DFT results

Within SevenNet-0 (machine-learned potential), a neutral Sn self-interstitial in AsC2Hf4Sn (space group P-6m2) (32-atom supercell, elemental reference states) is found to have a defect formation enthalpy ΔH_f of 3.86 eV.